Calculated properties

formula & space group & case & method & result \\
\hline
SrZn$_{2}$As$_{2}$ & - & (100) thin film, thickness: approx. 8 Å, indexing: ordered cell & DFT-PBEsol & lattice parameter a 3.997 angstrom; b 13.16 angstrom; mean nearest-neighbour (NN) spacing 2.577 angstrom; vertical height h between the lowest and highest atoms 6.471 angstrom \\
WCo$_{4}$ & I4/m & - & DFT-PBEsol & mean atomic volume 11.1 Å³ per atom \\